| formula | symmetry | case | functional | remark | result |
|---|---|---|---|---|---|
| Zr-site Cr in free-standing 1T-ZrS2 single layer | - | - | rev-vdW-DF2 | depends on the cell's size; not checked against measurements | formation energy when neutral (from bcc Cr and hcp Zr) 3.91 eV |
| wurtzite Al0.67Sc0.33N with Y on 12.5% of the cation sites | - | stress-free, one quasi-random Al26Sc16Y6N48 cell | r2SCAN+rVV10 | - | effective coordination number of Al 3.9; mean bond length of Al 1.916 Å; effective coordination number of Sc 4.1; mean bond length of Sc 2.098 Å; effective coordination number of Y 4.2; mean bond length of Y 2.231 Å |
| the asymmetric 61.9° grain boundary (1 -5 5)/(-7 -1 1) (Σ17) in CsCl-type RuAl | - | - | LAK + Landauer transport | the same calculation in r2SCAN missed its lab check on pure metals' clean boundaries; a lower structure may exist | specific resistance 2.29 fΩ m²; mean electron reflection probability (incident from the (1 -5 5) grain) 76.0 %; mean electron reflection probability (incident from the (-7 -1 1) grain) 74.3 %; Landauer conductance per area 0.3279 ×10¹⁵ S/m² |
| amorphous phase of In-Ga-Zn-O with 2:1:2 cation stoichiometry | - | O atom (bonded to 2 Ga and 2 Zn; 2.83 Å from the defect) at an O vacancy holding two H (charge +2; as one H on metal and a hydroxyl; the missing O was bonded to 3 In and 1 Ga; nearest metals Ga at 1.8 Å, In at 2.3 Å, In at 2.5 Å, In at 2.5 Å and Ga at 3.6 Å) | HSE06 on r2SCAN geometries | such values missed their lab check; a learned potential made the glass; the sign means little, as η is near 1 | quadrupole coupling C_Q of ¹⁷O 2.69 MHz |
| rutile germania | P4_2/mnm | F atom occupying an O lattice site (FO), direction-averaged, q = +1, n_def = 1e20 cm⁻³, carrier-phonon scattering not included | r2SCAN + T-matrix and Boltzmann transport | this method missed its lab check on dopants that give free carriers; the defect's scattering is probably a little low | reduction of the lattice thermal conductivity at 300 K 9.0 %; added thermal resistivity at 300 K 1.8 m K/kW |
| polar orthorhombic (Pca21) Hf0.5Zr0.5O2 with Mg on 6.25% of the cation sites and compensating vacancies on 3.12% of the O sites | - | (111) film at +2% biaxial strain, one quasi-random Hf15Zr15Mg2O62 cell, single domain, axis 1 the long one and 3 along the polarization as counted from fluorite | LDA | not checked against measurements | piezoelectric constant e33 -0.64 C/m²; piezoelectric constant e31 -0.25 C/m²; piezoelectric constant e32 -1.08 C/m²; piezoelectric constant e15 0.14 C/m²; piezoelectric constant e24 0.83 C/m² |
| Si dangling bond back-bonded to two Si and one O near the interface of the ZrO2/SiO2/Si(001) stack | - | 0.6 Å below the upper SiO2/Si(001) interface (interface 1), in the Si | r2SCAN | one site in one model; one charge is only metastable; the same calculation in HSE06 failed its lab check | transition level above valence band of Si (0/-1) 1.07 eV |
| joint attack of aqueous HF and H3O⁺ on cluster-modeled low-k organosilicate (Si(CH3)2(OH)-OSiH3) with Si-O bond rupture | - | reactants plus 3 explicit H2O, preformed etchant complex conc. 1 M, direct non-adduct route | ωB97M-V/SMD//B3LYP-D4 | this method missed its lab check | Gibbs energy of the reactant complex relative to the separated reactants (25 °C) 23.5 kJ/mol; Gibbs energy of the transition state relative to the separated reactants (Si-F forms, Si-O breaks and 3 H transfers, 25 °C) 80.2 kJ/mol; Gibbs energy of the product complex relative to the separated reactants (25 °C) 10.0 kJ/mol |
| gas-phase electron-impact dissociative ionization e + GaF2Cl → GaF2⁺ + Cl + 2e | - | - | B2GP-PLYP-D3(BJ)//ωB97X-D3(BJ) | not checked against measurements | thermochemical threshold energy at 0 K 13.32 eV |
| HfSe2 monolayer supported on a polar α-In2Se3-like In2S3 monolayer | - | 1×1-on-1×1 heterostructure, misfit strain in the polar layer, its tetrahedral side in contact, its dipole directed toward HfSe2 | rev-vdW-DF2 with spin-orbit coupling | not checked against measurements | valence band maximum relative to the vacuum above (at Γ) -5.416 eV; share of the valence band maximum on layer 1 from the bottom 100 %; share of the valence band maximum on layer 2 from the bottom 0.00 %; conduction band minimum relative to the vacuum above (at M) -5.185 eV; share of the conduction band minimum on layer 1 from the bottom 1 %; share of the conduction band minimum on layer 2 from the bottom 99 % |
| β-Si3N4(0001) with 6.0 Cl and 6.0 NH per nm² | - | etch step (*N)2(*NH)SiCl + HCl(g) → (*N)2SiCl2···*NH2 (HCl adding across the Si-N back bond (to *NH)), 1.50 nm² cell | r2SCAN+rVV10 | - | length of the new Si-Cl bond in the product 2.28 Å; length of the new N-H bond in the product 1.03 Å |
| iridium | Fm-3m | free-standing wire, 0.81 nm across and running along [111],, 24 atoms per unit cell | PBEsol on rescaled r2SCAN geometries | this method missed its lab check on elements' work functions | work function 5.07 eV |
| BRh2 | Pnma | at the r2SCAN equilibrium geometry, lattice constants ordered b < a < c | r2SCAN | - | ballistic conductance per area (across the (111) plane) 0.629 ×10¹⁵ S/m² |
| dissociation of Rh(acac)3* into Rh(acac)2* and acac* on Rh(111) with 10.2 preadsorbed Si atoms per nm² | - | 1.57 nm² cell, acac: acetylacetonate | RPBE//rev-vdW-DF2 | the saddle is mainly another motion than the bond's breaking; the reactant is unbound in this method, so this means little | activation barrier from the adsorbed reactant 0.22 eV |
| hydroxylated monoclinic HfO2(-111) (2.3 terminal OH and 2.3 bridging OH per nm²) with adsorbed BCl3 | - | associative (non-dissociative) adsorption at 0.76 nm⁻² | r2SCAN+rVV10 | a bond of the surface opens | shortest bond from adsorbate Cl to surface Hf 2.62 Å; shortest bond from adsorbate B to surface O 1.38 Å; shortest hydrogen bond (O-H···Cl, from the surface's H to the acceptor) 2.59 Å; largest change in B-Cl bond length on adsorption 0.305 Å |
| pristine Ru(0001) | - | reaction Ti(NMe2)4 → C8H23N4Ti* + H* (by C-H scission; Ti(NMe2)4 = tetrakis(dimethylamido)titanium) at a full inhibitor layer of butanethiol (bound by BuSH → C4H9S* + ½ H2; 5.7 per nm²), less one molecule per cell,, in-plane cell area 1.57 nm² | optB88-vdW//r2SCAN+rVV10 | not checked against measurements; a product has no bond to the surface, and might desorb | reaction energy (from the separated reactants to the adsorbed products) 0.16 eV |
| second intermediate in the aqueous cleavage of the Si-N bond of Si(NHSiH3)2F-NHSiH3 (a cluster model of silicon nitride) by HF with H3PO4 | - | 3 further explicit waters, etchant at 1 mol/L, its parts already together, associative path; at this point: adduct | B3LYP-D4/C-PCM | - | Si-N distance (bond to the leaving group) 1.845 Å |
| copper dialuminide | I4/mcm | Ru impurity, element-rich limits at μi = μi(pure element) or where a vacancy formation energy reaches zero, other compounds neglected | RPBE on r2SCAN geometries | the same calculation in r2SCAN missed its lab check; this route is in doubt | equilibrium activation energy of diffusion by Al vacancies, from its most stable site (Cu-rich) 2.58 eV; equilibrium activation energy of diffusion by Al vacancies, from its most stable site (Al-rich) 3.48 eV |
| ordered Hf0.5Zr0.5O2 | P2_1 | Ti atom occupying a Hf lattice site (TiHf), ordered alloy | HSE06 | less sure for a partly filled d or f shell; the host's gap may be too narrow; this method missed its lab check | transition level above valence band (0/-1) 3.72 eV; transition level below conduction band (0/-1) 2.03 eV; transition level above valence band (-1/-2) 5.10 eV; transition level below conduction band (-1/-2) 0.65 eV |
| tetragonal (P4mm) PbTiO3(001) sandwiched between SrO-terminated SrRuO3(001) electrodes under short-circuit conditions | - | 17 cation layers, TiO2-terminated, -3% biaxial strain, cubic perovskite SrRuO3 strained to match the film, abrupt interfaces, single domain | r2SCAN+rVV10 | not checked against measurements | lower principal strain of the electrode to fit the film (positive if tensile) -4.0 %; higher principal strain of the electrode to fit the film (positive if tensile) -4.0 % |
| Li2ZnGe | P63/mmc | r2SCAN structure | PBEsol | - | product ρλ of resistivity and mean free path (constant mean free path, along a) 32.1 ×10⁻¹⁶ Ω m²; product ρλ of resistivity and mean free path (constant mean free path, along c) 135 ×10⁻¹⁶ Ω m²; product ρλ of resistivity and mean free path (constant mean free path, from the conductivity's mean over directions) 43.1 ×10⁻¹⁶ Ω m² |
| a stack of pseudomorphic Si0.5Ge0.5 on Si(001) | - | interface 2 | r2SCAN | not checked against measurements | conduction band offset (CBM of Si less that of Si0.5Ge0.5) -0.14 eV |
| IGZO | P2/m | vacant O site (VO), ordered cation arrangement, at the O site with 3 In and 1 Zn nearest neighbours, mean distance 2.12 Å, net magnetization 1 μB in charge state +1 and 0 μB in charge state 0, metastable structure in charge state 0 | DD-r2SCAN | one charge is never the lowest (negative U) | transition level above valence band (+1/0) 3.12 eV; transition level below conduction band (+1/0) 0.96 eV |
| palladium silicide | P-62m | Si antisite on the Pd site (SiPd), Wyckoff site with 3 equivalent positions per conventional cell, point symmetry m2m, lowest such form identified | r2SCAN + dilute-defect thermodynamics | not checked against measurements; the crystal distorts easily, so it may depend on the cell | effective (Arrhenius) formation energy at 300 °C (stoichiometric crystal) 2.02 eV; effective (Arrhenius) formation energy at 300 °C (0.2 at.% excess Pd) 3.58 eV; effective (Arrhenius) formation energy at 300 °C (0.2 at.% excess Si) 1.09 eV |